Calculated properties

When the (101) surface of FeCo2 (I4/mmm) is calculated with r²SCAN, the surface energy is 2.91 J/m2.
We ran r2SCAN+rVV10 on Ba3PbCl4F4(103) surface (P4mm) (remark: perhaps lowered by a distortion) and found that its surface energy is 0.54 J/m2.
We ran r²SCAN on Tm3Au3Sb4(310) surface (I-43d) and found that its surface energy is 0.95 J/m2.
We ran r²SCAN on ZrNi4P2(221) surface (P4_2/mnm) (no spin) and found that its surface energy is 1.89 J/m2.
We ran r²SCAN on the (10-10) surface of wurtzite BeO (P63mc) and found that its surface energy is 1.57 J/m2.
When La3InTe6(110) surface (Cmc2_1) is calculated with r2SCAN+rVV10, the surface energy is 0.50 J/m2.
We ran r²SCAN on the (010) surface of TaAl (Cmmm) and found that its surface energy is 2.19 J/m2.
We ran r²SCAN on CaAuIn2(021) surface (Cmcm) and found that its surface energy is 0.78 J/m2.